DFT results

Q: What does r2SCAN + T-matrix and Boltzmann transport give for the Mg_C defect in 3C-carborundum (space group No. 216) (charge +4, Mg relaxed off the site, like an interstitial beside a vacancy, no free-carrier scattering, 1e20 defects/cm³) (remark: this method missed its lab check on dopants that give free carriers; the defect's scattering is probably a little low)?
A: The mean phonon scattering rate at 2 THz due solely to defect-induced IFC changes is 0.86 ns⁻¹, the mean phonon scattering rate at 3 THz due solely to defect-induced IFC changes is 7.8 ns⁻¹, the mean phonon scattering rate at 4 THz due solely to defect-induced IFC changes is 120 ns⁻¹, the mean phonon scattering rate at 6 THz due solely to defect-induced IFC changes is 140 ns⁻¹, the mean phonon scattering rate at 8 THz due solely to defect-induced IFC changes is 160 ns⁻¹ and the mean phonon scattering rate at 12 THz due solely to defect-induced IFC changes is 160 ns⁻¹.

Task: estimate the HSE06 (partly with r2SCAN force constants) + T-matrix and Boltzmann transport result for the P_Ge defect in zinc-blende Ge0.5Si0.5 (space group No. 216) (ordered model, charge +1, no free-carrier scattering, 1e20 defects/cm³) (remark: the same calculation in r2SCAN missed its lab check on dopants that give free carriers; the real, disordered material conducts heat much less well).
Answer: mean phonon scattering rate at 0.5 THz due solely to defect-induced IFC changes 0.00035 ns⁻¹, mean phonon scattering rate at 1 THz due solely to defect-induced IFC changes 0.0054 ns⁻¹, mean phonon scattering rate at 1.5 THz due solely to defect-induced IFC changes 0.030 ns⁻¹, mean phonon scattering rate at 2 THz due solely to defect-induced IFC changes 0.15 ns⁻¹, mean phonon scattering rate at 3 THz due solely to defect-induced IFC changes 6.0 ns⁻¹ and mean phonon scattering rate at 4 THz due solely to defect-induced IFC changes 11 ns⁻¹

Q: What does r2SCAN + T-matrix and Boltzmann transport give for the Li_i defect in β-gallium sesquioxide (charge +1, no free-carrier scattering, 1e20 defects/cm³) (remark: this method missed its lab check on dopants that give free carriers; the defect's scattering is probably a little low; the longest shear waves are probably too slow)?
A: The mean phonon scattering rate at 1 THz due solely to defect-induced IFC changes is 0.24 ns⁻¹.

Q: What does HSE06 (partly with r2SCAN force constants) + T-matrix and Boltzmann transport give for the Ti_Ga defect in IGZO (space group No. 160) (ordered model, charge +1, no free-carrier scattering, 1e20 defects/cm³) (remark: the same calculation in r2SCAN missed its lab check on dopants that give free carriers; the defect's scattering is probably a little low; the real, disordered material conducts heat much less well)?
A: The mean phonon scattering rate at 0.5 THz due solely to defect-induced IFC changes is 0.0040 ns⁻¹, the mean phonon scattering rate at 1 THz due solely to defect-induced IFC changes is 0.056 ns⁻¹, the mean phonon scattering rate at 1.5 THz due solely to defect-induced IFC changes is 0.26 ns⁻¹, the mean phonon scattering rate at 2 THz due solely to defect-induced IFC changes is 0.84 ns⁻¹, the mean phonon scattering rate at 3 THz due solely to defect-induced IFC changes is 24 ns⁻¹ and the mean phonon scattering rate at 4 THz due solely to defect-induced IFC changes is 16 ns⁻¹.

Q: What does PBEsol (partly with r2SCAN force constants) + T-matrix and Boltzmann transport give for the As_In defect in indium monophosphide (neutral, 1e20 defects/cm³) (remark: the same calculation in r2SCAN missed its lab check; from a small supercell, whose images affect the defect strongly)?
A: The mean phonon scattering rate at 0.5 THz due solely to defect-induced IFC changes is 0.65 ns⁻¹, the mean phonon scattering rate at 1 THz due solely to defect-induced IFC changes is 24 ns⁻¹, the mean phonon scattering rate at 1.5 THz due solely to defect-induced IFC changes is 110 ns⁻¹, the mean phonon scattering rate at 2 THz due solely to defect-induced IFC changes is 40 ns⁻¹ and the mean phonon scattering rate at 3 THz due solely to defect-induced IFC changes is 6.7 ns⁻¹.

Task: estimate the PBEsol (partly with r2SCAN force constants) + T-matrix and Boltzmann transport result for the Hf_B defect in cubic boron monoarsenide (charge +1, Hf relaxed off the site, no free-carrier scattering, 1e20 defects/cm³) (remark: the same calculation in r2SCAN missed its lab check on dopants that give free carriers; from a small supercell, whose images affect the defect strongly).
Answer: mean phonon scattering rate at 1.5 THz due solely to defect-induced IFC changes 0.91 ns⁻¹, mean phonon scattering rate at 2 THz due solely to defect-induced IFC changes 3.3 ns⁻¹, mean phonon scattering rate at 3 THz due solely to defect-induced IFC changes 30 ns⁻¹, mean phonon scattering rate at 4 THz due solely to defect-induced IFC changes 150 ns⁻¹, mean phonon scattering rate at 6 THz due solely to defect-induced IFC changes 83 ns⁻¹ and mean phonon scattering rate at 8 THz due solely to defect-induced IFC changes 84 ns⁻¹

Q: What does HSE06 (partly with r2SCAN force constants) + T-matrix and Boltzmann transport give for Cr on Al's site in alpha-Al2O3 (space group R-3c) (neutral, 3 unpaired electrons, 1e20 defects/cm³) (remark: the same calculation in r2SCAN missed its lab check; leaves out scattering by the defect's spin or reorientation)?
A: The mean phonon scattering rate at 2 THz due solely to defect-induced IFC changes is 0.053 ns⁻¹, the mean phonon scattering rate at 3 THz due solely to defect-induced IFC changes is 0.27 ns⁻¹, the mean phonon scattering rate at 4 THz due solely to defect-induced IFC changes is 0.85 ns⁻¹, the mean phonon scattering rate at 6 THz due solely to defect-induced IFC changes is 4.1 ns⁻¹, the mean phonon scattering rate at 8 THz due solely to defect-induced IFC changes is 10 ns⁻¹ and the mean phonon scattering rate at 12 THz due solely to defect-induced IFC changes is 33 ns⁻¹.

Q: What does PBEsol (partly with r2SCAN force constants) + T-matrix and Boltzmann transport give for the Ti_Hf defect in monoclinic hafnium(IV) oxide (space group No. 14) (neutral, 1e20 defects/cm³) (remark: the same calculation in r2SCAN missed its lab check; the host's anharmonic force constants fit less well than usual)?
A: The mean phonon scattering rate at 1.5 THz due solely to defect-induced IFC changes is 0.70 ns⁻¹, the mean phonon scattering rate at 2 THz due solely to defect-induced IFC changes is 4.0 ns⁻¹, the mean phonon scattering rate at 3 THz due solely to defect-induced IFC changes is 34 ns⁻¹, the mean phonon scattering rate at 4 THz due solely to defect-induced IFC changes is 29 ns⁻¹, the mean phonon scattering rate at 6 THz due solely to defect-induced IFC changes is 31 ns⁻¹ and the mean phonon scattering rate at 8 THz due solely to defect-induced IFC changes is 46 ns⁻¹.

Q: What does HSE06 (partly with r2SCAN force constants) + T-matrix and Boltzmann transport give for the Mo_Ga defect in gallium monoarsenide (charge -1, no free-carrier scattering, 1e20 defects/cm³) (remark: the same calculation in r2SCAN missed its lab check on dopants that give free carriers; the defect's scattering is probably a little low; the change in the bonds probably reaches beyond the atoms calculated; from a small supercell, whose images affect the defect strongly)?
A: The mean phonon scattering rate at 0.5 THz due solely to defect-induced IFC changes is 0.011 ns⁻¹, the mean phonon scattering rate at 1 THz due solely to defect-induced IFC changes is 0.17 ns⁻¹, the mean phonon scattering rate at 1.5 THz due solely to defect-induced IFC changes is 1.1 ns⁻¹, the mean phonon scattering rate at 2 THz due solely to defect-induced IFC changes is 11 ns⁻¹, the mean phonon scattering rate at 3 THz due solely to defect-induced IFC changes is 14 ns⁻¹ and the mean phonon scattering rate at 4 THz due solely to defect-induced IFC changes is 3.3 ns⁻¹.